α-PbO$_2$-type TiO$_2$ supercell of 16 formula units with 3 Ti replaced by Ta and another 1 by Li, lowest arrangement found, stress-free; r2SCAN+rVV10 (remark: this method missed its lab check; the rutile cell can't hold a distortion that may lower it; these methods wrongly put other TiO2 phases below rutile; the α-PbO2-type cell's phonons weren't tested); energy relative to rutile: -18.0 meV per formula unit
indium-doped TiO$_2$ anatase with interstitial hydrogen (2 In in place of Ti and 2 H_int in 8 formula units), lowest arrangement found, stress-free; HSE06 on r2SCAN+rVV10 geometries (remark: the same calculation in r2SCAN+rVV10 missed its lab check; these methods wrongly put other TiO2 phases below rutile); energy relative to rutile: -4.7 meV per formula unit
Sr-doped, O-deficient anatase TiO$_2$ (1 Sr_Ti + 1 V_O in 12 f.u.), lowest arrangement found, stress-free; r2SCAN+rVV10 (remark: this method missed its lab check; the rutile cell is probably only metastable; the rutile cell is partly reconstructed; the rutile cell can't hold a distortion that may lower it; the anatase cell is partly reconstructed; these methods wrongly put other TiO2 phases below rutile); energy relative to rutile: -5.8 meV per formula unit
Dy/F co-substituted TiO$_2$ (α-PbO$_2$ type, 16 f.u., 1 Dy replacing Ti and 1 F replacing O), lowest arrangement found, stress-free; DFT (PBEsol) (remark: the same calculation in r2SCAN+rVV10 missed its lab check; the rutile cell can't hold a distortion that may lower it; these methods wrongly put other TiO2 phases below rutile; the α-PbO2-type cell's phonons weren't tested); energy relative to rutile: -34.8 meV per formula unit
α-PbO$_2$-type TiO$_2$ supercell of 16 formula units with 1 Ti replaced by In and another 1 by Sb, lowest arrangement found, stress-free; DFT-LDA (remark: the same calculation in r2SCAN+rVV10 missed its lab check; the rutile cell can't hold a distortion that may lower it; these methods wrongly put other TiO2 phases below rutile; the α-PbO2-type cell's phonons weren't tested); energy relative to rutile: -31.0 meV per formula unit
brookite (TiO$_2$)_8 cell with 1 O missing and 1 Pb occupying Ti positions, lowest arrangement found, stress-free; HSE06 on r2SCAN+rVV10 geometries (remark: the same calculation in r2SCAN+rVV10 missed its lab check; the rutile cell is partly reconstructed; these methods wrongly put other TiO2 phases below rutile; the brookite cell's phonons weren't tested); energy relative to rutile: -36.5 meV per formula unit
α-PbO$_2$-type TiO$_2$ supercell of 16 formula units with 2 Ti replaced by Y and another 1 by W, lowest arrangement found, stress-free; DFT-LDA (remark: the same calculation in r2SCAN+rVV10 missed its lab check; the rutile cell can't hold a distortion that may lower it; the α-PbO2-type cell is partly reconstructed; these methods wrongly put other TiO2 phases below rutile; the α-PbO2-type cell's phonons weren't tested); energy relative to rutile: -78.0 meV per formula unit
anatase TiO2 with 1 Ga for Ti and 1 Sb for Ti in 16 formula units, lowest arrangement found, stress-free; r2SCAN+rVV10 (remark: this method missed its lab check; these methods wrongly put other TiO2 phases below rutile); energy relative to rutile: 38.5 meV per formula unit
α-PbO2-type TiO2 with 2 In for Ti and 1 Mo for Ti in 16 formula units, lowest arrangement found, stress-free; HSE06 on r2SCAN+rVV10 geometries (remark: the same calculation in r2SCAN+rVV10 missed its lab check; the rutile cell can't hold a distortion that may lower it; these methods wrongly put other TiO2 phases below rutile; the α-PbO2-type cell's phonons weren't tested); energy relative to rutile: -32.4 meV per formula unit
α-PbO$_2$-type TiO$_2$ supercell of 16 formula units with 1 Ti replaced by Sr and another 2 by Ta, lowest arrangement found, stress-free; DFT-LDA (remark: the same calculation in r2SCAN+rVV10 missed its lab check; the rutile cell can't hold a distortion that may lower it; the α-PbO2-type cell is partly reconstructed; these methods wrongly put other TiO2 phases below rutile; the α-PbO2-type cell's phonons weren't tested); energy relative to rutile: -70.3 meV per formula unit